surface reaction Co(CH$_{2}$CHCH$_{2}$)(CO)$_{3}$(a) → Co(CH$_{2}$CHCH$_{2}$)(CO)$_{2}$(a) + CO(a) on Si-terminated CoSi$_{2}$(111) with I preadsorbed at 6.1 atoms nm⁻², surface cell area 1.49 nm² by harmonic transition-state theory on RPBE//rev-vdW-DF2 (remark: the barrier may be far too high, as the path may not begin at the reactant's lowest pose; the layer rearranges into a higher form than its reference, and a lower one may exist; the search may have missed a lower arrangement of the layer; no saddle was found on the path; may be too fast, as any rise to the separated fragments isn't counted; the reactant is unbound in this method, so this means little) → log10 of the forward rate constant in s⁻¹ (200 °C) -7.9, log10 of the forward rate constant in s⁻¹ (300 °C) -4.3, log10 of the forward rate constant in s⁻¹ (400 °C) -1.8
Cd_i in amorphous Si$_{3}$N$_{4}$, defect charge 0, ensemble average over cells by r2SCAN (remark: a learned potential made the glass) → Bader charge of Cd (at the transition state of migration) 0.98 e, net spin moment (at the transition state of migration) 0.0 μB, distance from Cd to its nearest atom (at the transition state of migration) 2.11 Å, strain energy of the glass (at the transition state of migration) 6.20 eV
Mo (molybdenum) in Im$\bar{3}$m, ordered Hf-for-Mo substitution (1 per 16 Mo sites), Mo$_{15}$Hf (Pm-3m), neutral cell, [100] uniaxial tension with lateral and shear stresses relaxed by r2SCAN → strain energy (at 1% tensile strain) 1.8 meV/atom, strain energy (at 2.5% tensile strain) 11.1 meV/atom, strain energy (at 5% tensile strain) 42.5 meV/atom, strain energy (at 7.5% tensile strain) 90.2 meV/atom, strain energy (at 10% tensile strain) 150.5 meV/atom, strain energy (at 12.5% tensile strain) 217.5 meV/atom
HfS$_{2}$, P-3m1 phase, with 11.1% of Hf replaced by V (1.7 × 10^21 cm^-3), non-SOC calculation, bulk layered phase, ordered array of charge-neutral dopants, undoped lattice constants from r2SCAN+rVV10 by HSE06 on r2SCAN+rVV10 geometries (remark: not checked against measurements) → mean energy of the majority-spin V d level in the valence band (above the valence band edge) -0.63 eV, bottom of the majority-spin V d level in the valence band (above the valence band edge) -0.72 eV, top of the majority-spin V d level in the valence band (above the valence band edge) -0.60 eV, filling of the majority-spin V d level in the valence band 100 %, share on V of the majority-spin V d level in the valence band 35 %